one Pt atom on free-standing single-layer trigonal-prismatic (1H) MoS2 with one top-face S vacancy, at 6% biaxial tensile strain, in its adsorbed configuration, reached from the upper face
functional: r2SCAN+rVV10
Bader charge of Pt: -0.44 e
Hirshfeld moment of Pt: 0.00 μB
net spin moment: 0 μB
shortest Pt-Mo distance: 2.62 Å

free-standing (001) slab of polar orthorhombic (Pca21) HfO2 with 6 cation layers, c as the polar axis, biaxial strain of -3%, no adsorbates, positive and negative faces defined by the unrelaxed slab's polarization
functional: PBEsol on r2SCAN+rVV10 geometries
remark: not checked against measurements; the film left that phase as it relaxed, and what it became depends on the search
excess energy per surface area (mean of both faces, relative to the equally strained crystal): 1.517 J/m²
energy relative to the bulk monoclinic (P21/c) phase without strain: 546.1 meV per cation
vacuum level at the polarization's positive face minus that at its negative face: -0.01 eV

single titanium adatom on Ti(0001) under a 1.5% biaxial compressive strain
functional: RPBE
remark: not checked against measurements
hopping diffusion barrier in the easiest direction: 0.100 eV

C15 ZrMo2 (Fd-3m)
functional: r2SCAN+SOC
remark: not checked against measurements
electron-phonon coupling constant λ: 0.290
transport electron-phonon coupling constant λ_tr: 0.301
logarithmic average phonon energy ω_log: 18.9 meV

Al–N bond-breaking reaction with two HF in aqueous etching of AlN, modeled by the Al(OH)2(H2O)-NHAl(OH)2(H2O) cluster, reactants plus 3 explicit H2O, preformed etchant complex conc. 1 M, incoming group attaches to the metal first
functional: ωB97M-V/SMD//B3LYP-D4
remark: this method missed its lab check; includes the metal's uptake of water; the metal may hold too few waters; forms with a further bridge, which can be much lower, were left out
electronic energy of the reactant complex relative to the separated reactants: -92.7 kJ/mol
electronic energy of the first transition state relative to the separated reactants (Al-F forms and H transfer): -78.6 kJ/mol
electronic energy of the first intermediate relative to the separated reactants (with the bond whole and a new group other than water on the metal): -150.1 kJ/mol
electronic energy of the second transition state relative to the separated reactants (Al-F forms): -109.3 kJ/mol
electronic energy of the second intermediate relative to the separated reactants (with the bond whole and a new group other than water on the metal): -202.3 kJ/mol
electronic energy of the product complex relative to the separated reactants: -212.7 kJ/mol

clean α-Al2O3(0001) surface, O atom (bonded to N, and to Al of the surface) of intact adsorbed N2O, at a coverage of 0.73/nm²
functional: r2SCAN+rVV10
bond length O-N: 1.20 Å
bond length O-Al (to the surface): 2.04 Å
height above the adsorbate-free surface's top heavy atom: 2.2 Å

antiparallel bilayer of WSe2 in AbA CbC stacking, sites labeled bottom to top, uppercase for anions and lowercase for cations
functional: r2SCAN+rVV10
remark: not checked against measurements
energy relative to AbA BaB stacking: 22.82 meV per unit cell

gaseous IrOCl4, name: tetrachlorooxoiridium
functional: r2SCAN-D4//ωB97X-D3(BJ)
remark: not checked against measurements
adiabatic ionization energy (the cation is rearranged): 10.37 eV
vertical electron affinity: 3.73 eV
adiabatic electron affinity: 4.33 eV
anion vertical detachment energy: 4.57 eV